Compound	Case	Functional	Remark	Result
lithium–thallium neutral-atom pair in isolation	ΔE = E_pair − ΣE_atom, lowest electronic state identified	scalar-relativistic PBE0	not checked against measurements; lacks spin-orbit coupling, which matters here	two-body interaction energy at 2.2 Å separation -0.106 eV; two-body interaction energy at 2.4 Å separation -0.468 eV
bare TiN(100)	reaction Mo(NtBu)2(NMe2)2 → Mo(NtBu)2(NMe2)* + NMe2* (Mo(NtBu)2(NMe2)2 = bis(tert-butylimido)bis(dimethylamido)molybdenum) at a full inhibitor layer of acetylacetone (enol) (bound by Hacac → C5H7O2* + ½ H2; 3.4 per nm²), 1.78 nm² cell, gas at 10 Pa	transition-state theory on rev-vdW-DF2//r2SCAN+rVV10	not checked against measurements; from a constrained structure, not a true saddle; its electronic state is in doubt; the final products' energy is unknown; with estimated vibrations	log10 of the site-normalized net reaction rate in s⁻¹ at 150 °C, with competing channels neglected -51.5; log10 of the site-normalized net reaction rate in s⁻¹ at 250 °C, with competing channels neglected -43.0; log10 of the site-normalized net reaction rate in s⁻¹ at 350 °C, with competing channels neglected -37.3